First-principles data

## scandium monoselenide (P63/mmc, hexagonal), sulfur dopant on a selenium site (site 1 of 2), on 1 of 16 sublattice sites
DFT (PBEsol) results
substitution energy: -0.8 eV

## RuTlOCl4, S substituting for Cl in a sheet, 1 in 16
DFT (r2SCAN) results
substitution energy: 1.4 eV

## La2PdAu3Ge4 (C222), Cd substituting for Au (4-fold site), 1 in 9
hybrid DFT (HSE06) results
remark: doubtful: it includes the strain energy of another functional's geometry
substitution energy: 0.5 eV

## Cu3Al (Pmmn, orthorhombic), bismuth dopant on an aluminum site, on 1 of 8 sublattice sites
MACE-MPA-0 (machine-learned potential) results
substitution energy: 2.2 eV

## wurtsalt ZnZrN2 (P3m1), P substituting for N (6-fold site), 1 in 18
DFT (PBEsol) results
substitution energy: 1.3 eV

## zinc-blende BeS (F-43m), Ge substituting for S, 1 in 27
mBEEF results
remark: doubtful: it includes the strain energy of another functional's geometry
substitution energy: 5.9 eV

## Zr3Sn (Pm-3m, cubic), indium dopant on a tin site, on 1 of 8 sublattice sites
DFT (r2SCAN) results
substitution energy: 0.4 eV

## B2 TiCo, scandium dopant on a titanium site, on 1 of 16 sublattice sites
DFT (r2SCAN) results
substitution energy: 0.2 eV

## KLaFe2O6 (P4/mmm, tetragonal), zinc dopant on an iron site, on 1 of 8 sublattice sites
DFT (PBEsol) results
substitution energy: 0.9 eV

## Pt2PdSi4 (R-3m, rhombohedral), gold dopant on a platinum site, on 1 of 8 sublattice sites
N12 results
remark: doubtful: it includes the strain energy of another functional's geometry
substitution energy: 1.9 eV

## RbMnO4 (Pnma), Tc substituting for Mn, 1 in 4
DFT (r2SCAN) results
substitution energy: -1.5 eV

## SrMg4La5 (P4/mmm, tetragonal), calcium dopant on a lanthanum site (8-fold site), on 1 of 20 sublattice sites
hybrid DFT (HSE06) results
substitution energy: 0.1 eV

## Pd2Cu3Ga8 (Cmmm, orthorhombic), silicon dopant on a gallium site (next to 4 Cu, 4 Ga and 2 Pd), on 1 of 16 sublattice sites
hybrid DFT (HSE06) results
substitution energy: 0.5 eV

## RbZn2BO3Br2 (R32, rhombohedral), selenium dopant on a bromine site, on 1 of 8 sublattice sites
hybrid DFT (HSE06) results
remark: doubtful: it includes the strain energy of another functional's geometry
substitution energy: 2.6 eV

## VW4CN4 (P3m1, trigonal), arsenic dopant on a nitrogen site (site 4 of 4), on 1 of 16 sublattice sites
optB88-vdW results
remark: doubtful: it includes the strain energy of another functional's geometry
substitution energy: 4.2 eV

## Zr4Co7Ge6 (Im-3m, cubic), tin dopant on a germanium site, on 1 of 12 sublattice sites
hybrid DFT (HSE06) results
substitution energy: 1.1 eV

## Hf5Ta2C7 (C2/m, monoclinic), boron dopant on a carbon site (site 4 of 4), on 1 of 21 sublattice sites
DFT (PBEsol) results
substitution energy: 1.0 eV

## Sr2MnTe2F2 (P-4m2), Cr substituting for Mn, 1 in 4
r2SCAN+rVV10 results
remark: doubtful: it includes the strain energy of another functional's geometry
substitution energy: 1.3 eV

## perovskite calcium titanate (Pnma, orthorhombic), barium dopant on a calcium site, on 1 of 8 sublattice sites
optB88-vdW results
remark: doubtful: it includes the strain energy of another functional's geometry
substitution energy: 1.0 eV

## In3Ga2AlSb6 (Pm, monoclinic), silicon dopant on an antimony site (next to 1 Ga and 3 In), on 1 of 12 sublattice sites
DFT (PBEsol) results
substitution energy: 0.8 eV

## Mg4Pd3 (R-3, rhombohedral), lithium dopant on a palladium site, on 1 of 12 sublattice sites
PET-OMat-S (machine-learned potential) results
substitution energy: 1.1 eV

## In2B5N7 (Cm, monoclinic), gallium dopant on a boron site (site 4 of 5), on 1 of 15 sublattice sites
DFT (r2SCAN) results
substitution energy: 1.1 eV

## ordered GaP0.75As0.25 (R3m, rhombohedral), cadmium dopant on a gallium site (site 6 of 8), on 1 of 24 sublattice sites
PET-OMAD-S+D3(BJ) (machine-learned potential) results
substitution energy: 1.4 eV

## lanthanum(III) selenide (P21/m, monoclinic), arsenic dopant on a selenium site (4-fold site), on 1 of 24 sublattice sites
DFT (LDA) results
remark: doubtful: it includes the strain energy of another functional's geometry
substitution energy: 2.4 eV